Computed values

We ran vdW-DF-cx on Hf4TaSe8Te2 (space group P3m1) and found that its density of electronic states g(E) within roughly 0.4 eV on either side of the Fermi level is 0.287 states/eV per atom.

When Au$_{3}$CuSn$_{3}$ (space group #148) is calculated with SG4, the density of electronic states g(E) within roughly 0.4 eV on either side of the Fermi level is 0.386 states/eV per atom.

When Al$_{5}$GaPd$_{3}$Ru$_{3}$ (space group #35) is calculated with MS-PBEl, the density of electronic states g(E) within roughly 0.4 eV on either side of the Fermi level is 0.225 states/eV per atom.

When Fe$_{5}$Ni$_{7}$ (space group #65) is calculated with DFT (r2SCAN), the density of electronic states g(E) within roughly 0.4 eV on either side of the Fermi level is 0.825 states/eV per atom, the spin polarisation near the Fermi level is -65.29 %, the isotropic shear modulus μ (Hill approximation) is 63.22 GPa, the isotropic Young's modulus in the Voigt–Reuss–Hill (VRH) scheme is 171.4 GPa, the maximum local spin moment is 3.054 μ_B and the isotropic Poisson ratio (VRH) is 0.356.

When BaSrAg2PSb (space group Imm2) (on the lattice of BaSrAg2AsSb) is calculated with optPBE-vdW, the density of electronic states g(E) within roughly 0.4 eV on either side of the Fermi level is 0.109 states/eV per atom.

We ran optPBE-vdW on CdFeSn$_{5}$ (space group #40) and found that its density of electronic states g(E) within roughly 0.4 eV on either side of the Fermi level is 0.684 states/eV per atom.

We ran MS1 on Al$_{2}$GeMn (space group #63) (no spin) (remark: doubtful: it relaxed to a cell whose proportions differ from the given one's by over 8%) and found that its density of electronic states g(E) within roughly 0.4 eV on either side of the Fermi level is 0.534 states/eV per atom and its energy difference ΔE with respect to the ferromagnetically initialised state is 151.9 meV per Mn atom.

We ran DFT (PBEsol) on MnFe2Ni8 (space group C2/m) (+3.6% uniaxial strain along [100], other dimensions held) and found that its density of electronic states g(E) within roughly 0.4 eV on either side of the Fermi level is 1.117 states/eV per atom, its spin polarisation near the Fermi level is -38.80 %, its maximum local spin moment is 3.211 μ_B and its uniaxial tensile stress (negative in compression) is 10.94 GPa.

We ran SCAN+rVV10 on Ge$_{3}$Sb$_{2}$Se$_{3}$Te$_{3}$ (space group #160) and found that its density of electronic states g(E) within roughly 0.4 eV on either side of the Fermi level is 0.209 states/eV per atom.

We ran DFT-LDA on Se$_{8}$Sr$_{6}$Ta (space group #225) and found that its density of electronic states g(E) within roughly 0.4 eV on either side of the Fermi level is 0.438 states/eV per atom.

When Mn$_{4}$TiV (space group #164) is calculated with DFT (r2SCAN), the density of electronic states g(E) within roughly 0.4 eV on either side of the Fermi level is 1.301 states/eV per atom.

We ran DFT (PBEsol) on Fe$_{2}$Pd$_{9}$Zr (space group #123) and found that its density of electronic states g(E) within roughly 0.4 eV on either side of the Fermi level is 0.870 states/eV per atom, its spin polarisation near the Fermi level is -37.01 % and its maximum local spin moment is 3.303 μ_B.

When Fe$_{2}$La$_{4}$OsRhSi$_{8}$ (space group #8) (+1.5% biaxial strain in the (001) plane) is calculated with DFT (r2SCAN), the density of electronic states g(E) within roughly 0.4 eV on either side of the Fermi level is 0.464 states/eV per atom, the energy relative to the unstrained structure is 6.273 meV atom⁻¹ and the average in-plane stress (tensile positive) is 3.582 GPa.

We ran DFT (r2SCAN) on ordered Zr$_{0.5}$Ti$_{0.5}$AsSe (space group #44) and found that its density of electronic states g(E) within roughly 0.4 eV on either side of the Fermi level is 0.221 states/eV per atom.

When SeTeZr (space group #11) is calculated with vdW-DF2, the density of electronic states g(E) within roughly 0.4 eV on either side of the Fermi level is 0.213 states/eV per atom.

When NbS$_{6}$Se$_{4}$Sn$_{4}$ (space group #156) (+1.2% shear strain between [11-20] and [1-100]) is calculated with rMS-RPBEl, the density of electronic states g(E) within roughly 0.4 eV on either side of the Fermi level is 0.169 states/eV per atom.

We ran LDA (VWN) on Fe$_{4}$GaZn (space group #12) (spins parallel) and found that its density of electronic states g(E) within roughly 0.4 eV on either side of the Fermi level is 0.579 states/eV per atom, its spin polarisation near the Fermi level is 0.96 % and its maximum local spin moment is 2.187 μ_B.

We ran DFT (r2SCAN) on AgAu$_{3}$In$_{3}$Sb$_{2}$ (space group #21) and found that its density of electronic states g(E) within roughly 0.4 eV on either side of the Fermi level is 0.327 states/eV per atom and its energy relative to the ordered I$\bar{4}$m2 structure is 2.484 meV atom⁻¹.

We ran vdW-DF-C09 on ordered Ir$_{3}$Sn$_{0.5}$Ge$_{0.5}$ (space group #125) and found that its density of electronic states g(E) within roughly 0.4 eV on either side of the Fermi level is 0.703 states/eV per atom.

When CCdMnSc$_{2}$ (space group #123) is calculated with DFT (PBEsol), the density of electronic states g(E) within roughly 0.4 eV on either side of the Fermi level is 0.631 states/eV per atom and the maximum local spin moment is 1.714 μ_B.

When Al$_{6}$As$_{2}$N$_{3}$Sb (space group #8) is calculated with r2SCAN-L, the density of electronic states g(E) within roughly 0.4 eV on either side of the Fermi level is 0.123 states/eV per atom.

We ran DFT (PBEsol) on Cd$_{3}$CuRhY$_{3}$Zn (space group #190) and found that its density of electronic states g(E) within roughly 0.4 eV on either side of the Fermi level is 0.641 states/eV per atom.

We ran DFT-LDA on Mo$_{2}$O$_{8}$V (space group #164) and found that its density of electronic states g(E) within roughly 0.4 eV on either side of the Fermi level is 0.297 states/eV per atom, its spin polarisation near the Fermi level is 55.05 % and its maximum local spin moment is 0.701 μ_B.

When AsIn$_{3}$Sb$_{2}$ (space group #164) (P-3m1 order with 33% unlike pairs) is calculated with MS-PBEl, the density of electronic states g(E) within roughly 0.4 eV on either side of the Fermi level is 0.525 states/eV per atom.